Computed values

Q: What does r2SCAN give for interstitial H in amorphous In-W oxide (In:W = 14:1) (charge +1, as a hydroxyl whose O is bonded to In at 2.13 Å, In at 2.20 Å, with the next O 1.96 Å from H) (remark: a learned potential made the glass; this method's wavenumbers just missed their lab check)?
A: The O-H stretching frequency in the harmonic approximation is 3484 1/cm, the O-H bond length is 0.979 Å and the QTAIM charge of H is 0.59 e.

Task: estimate the rev-vdW-DF2 result for the elementary step N2H4* → NH2NH* + H* on EtCp-covered Ru(10-15) (1.8 EtCp nm⁻²) (supercell area of 1.69 nm²).
Answer: TS N···H distance (bond cleavage) 1.52 Å, imaginary frequency of the transition state (magnitude, rigid slab) 1083 1/cm, net Bader charge of the adsorbate at the transition state -0.24 e and ZPE correction to the forward barrier -0.26 eV

Q: What does r2SCAN on HSE06 geometries give for Y on Zr's site in HfZrO4 (Pc) (polar orthorhombic phase, Hf and Zr in alternate (001) planes, charge +1, spin 1, about C1 symmetry, nucleus: Hf with 7 O at 2.05 to 2.22 Å, 3.69 Å from the atom with the most spin) (remark: a lower, rearranged state exists)?
A: The net unpaired spin inside the atomic Voronoi polyhedron is -0.017 electrons.

Q: What does HSE06 on r2SCAN geometries give for a Ga atom (bonded to 5 O; 3.49 Å from the defect) at interstitial H (charge -1; as H on metal; nearest metals Ga at 1.6 Å, Zn at 2.1 Å, Ga at 2.9 Å, Zn at 3.0 Å and Zn at 3.3 Å) in amorphous Ga-Zn oxide (Ga:Zn = 1:1) (remark: such values missed their lab check; a learned potential made the glass; usually not the lowest form at this charge)?
A: The ⁷¹Ga quadrupole coupling C_Q (eQV_zz/h) is 20.4 MHz.

Q: What does HSE06 give for C(O) in hexagonal La2O3 (M_tot = 2 μ_B at q = +2, M_tot = 1 μ_B at q = +1) (remark: one charge is never the lowest (negative U); from an extrapolated curve; such barriers missed their lab check, and real ones can be far lower)?
A: The classical electron capture barrier at charge +2 from the configuration coordinate diagram is 0.39 eV.

Task: estimate the r2SCAN+rVV10 result for the reaction GeH4(g) → GeH3* + H* (dissociative adsorption; GeH3 goes to the C atom and H to the Si atom) at two bonded surface atoms (bare Si and bare C) on otherwise hydrogen-covered (11-20) face of 4H-SiC (cell area 1.07 nm²) (remark: not checked against measurements).
Answer: binding energy of the reactant to the surface (negative if bound) -0.42 eV, energy change on forming the product from the separated reactants -2.54 eV and ΔE from the isolated reactants to the product at the lowest-energy site found -3.08 eV

Q: What does ωB97X-D3(BJ) give for the gas-phase reaction Hf(CH3)2Cp2 + Si(OH)3(Si(OH)3) → Hf(Si(OH)3)(CH3)Cp2 + Si(OH)3(CH3) (second reactant: a molecular model of an oxygen vacancy, which is an Si-Si bond; surface modeled: silica)?
A: The d(Hf-C) for the reacting bond of reactant 1 is 2.25 Å, the Mayer bond order (MBO) of the reactive Hf–C bond in the first reactant is 1.07, the Hf Hirshfeld charge (first reactant) is 0.53 e, the Si-Si bond length (reacting bond, second reactant) is 2.32 Å, the Mayer bond order of the reactive silicon–silicon bond in reactant 2 is 0.88 and the second reactant's Hirshfeld charge on the reaction-site silicon atom is 0.42 e.

Task: estimate the PBEsol ΔSCF on r2SCAN+rVV10 geometries result for a surface O atom (bonded to Ti, and to Ta of the adsorbate; accepting an H bond from O; 0.3 Å above the adsorbate-free surface's top heavy atom) beside reacted Ta(NMe2)5 (turned into C10H31N5Ta (with H from the slab, on O)) on TiO2(001) (anatase, hydroxylated, terminal OH at 4.7 nm⁻²) (at a coverage of 0.78/nm²) (remark: its lab check passed, but had no case like this; the real surface's full reconstruction is left out; other products may be lower).
Answer: binding energy Eb of the oxygen 1s level with respect to the vacuum level of the surface without adsorbates (calibrated to one measured line) 535.41 eV and ΔBE(O 1s) vs. the substrate peak -0.28 eV

Task: estimate the r2SCAN result for an O atom (bonded to 1 In and 2 Ga; 2.70 Å from the defect) at an O vacancy holding two H (charge +2; as one H on metal and a hydroxyl; the missing O was bonded to 2 Ga and 1 Zn; nearest metals Ga at 1.6 Å, Zn at 2.7 Å, Ga at 2.8 Å, Ga at 2.8 Å and Ga at 3.1 Å) in In-Ga-Zn oxide (amorphous, 1:2:1 metal atomic ratio) (remark: such values missed their lab check; a learned potential made the glass).
Answer: oxygen-17 quadrupolar coupling C_Q 5.46 MHz and electric field gradient asymmetry parameter 0.53

Q: What does r2SCAN+rVV10 give for a 2-atom Re cluster on bare C54 TiSi2, (001) face (remark: the thin slab distorts; the surface is metastable, as it has a lower form; this method missed its lab check; reactions weren't searched for, so a lower one may exist)?
A: The energy of the surface-bond-breaking configuration relative to the lowest-energy intact configuration is -3.47 eV.

Task: estimate the r2SCAN+rVV10 result for the reaction Nb-O + CH3OH → Nb-OCH3 + H-O of one molecule with one Nb-O bond in amorphous Nb2O5 (at one 3.39 Å bond picked for a low transition state, with the attacked Nb bonded to 5 O, and the leaving O to 2 Nb at angles of 113° and 134° to the bond) (remark: a learned potential made the glass; other bonds change too; the attacked bond doesn't fully break; counted from a lower form of the glass).
Answer: ZPE correction to the reaction energy (from the gas-phase molecule and pristine glass) 0.09 eV

Task: estimate the HISS result for a dangling Si bond with mixed Si2O back-bonding and added Cl, near the interface of HfO2/SiO2 on Si(001) (distance from interface 4 0.5 Å, within Si, underside (001) face adjoining SiO2) (remark: one site in one model; the site was built around H, so may be tight; a lower structure may be missing; not checked against measurements).
Answer: passivation reaction energy ΔEr (products minus reactants, Cl2 molecules as the atom reservoir, EF at mid-gap of Si) -3.19 eV and passivation energy with HCl, releasing 1/2 H2 (negative if exothermic, Fermi level at Si midgap) -2.17 eV

Q: What does PBEsol give for the band of the bend of CH bonded to two C (the 5th highest in wavenumber of 9 such; 2 modes per cell) at the reacting site after the step O-H* + SiPh(OMe)3 → O-SiPh(OMe)2* + MeOH on hydroxylated α-Al2O3(0001) slab bearing 15.3 bridging OH per square nanometer of surface (1.4 nm² surface cell) (remark: not checked against measurements; the product may have lower forms; rough, from few k-points)?
A: The IR band intensity per simulation cell (sum over both field directions parallel to the surface) is 3.6 km/mol.

Q: What does DD-PBE0 on HSE06 geometries give for Hf(Y)-Hf(Y) in cubic Y2O3 (Ia-3) (charge -1, spin 1/2, on the Y site with 6 O at a mean 2.28 Å and the Y site with 6 O at a mean 2.28 Å, about C1 symmetry, nucleus: Y with 6 O at 2.22 to 2.40 Å, 3.8 Å from the atom with the most spin) (remark: hardly checked against measurements for such a metal; the orbital term is left out, and may be large; the isotropic part lacks core polarization)?
A: The isotropic hyperfine constant a of yttrium-89 is -27.1 MHz and the axial component b of the ⁸⁹Y hyperfine tensor (where A∥ = a + 2b) is -3.10 MHz.

Task: estimate the r2SCAN+rVV10 with HSE06 band edges result for Al replacing Bi in α-Bi2Se3 (remark: a further charge may be stable; this method missed its lab check).
Answer: only stable charge state q 0.00 e

Q: What does HSE06 give for V(Ga)-Te(As) in zinc-blende GaAs (charge 0, spin 1, about C3v symmetry, nucleus: Ga with 4 As at 2.45 to 2.48 Å, 2.46 Å from the atom with the most spin, mean of 6 alike) (remark: the ground state is unsure; probably depends on the cell's size; the isotropic part lacks core polarization)?
A: The ⁶⁹Ga principal hyperfine coupling constant (smallest in magnitude) is -4.84 MHz, the ⁶⁹Ga A-tensor eigenvalue of intermediate magnitude is -16.4 MHz and the largest-magnitude principal value of the ⁶⁹Ga hyperfine tensor is -17.8 MHz.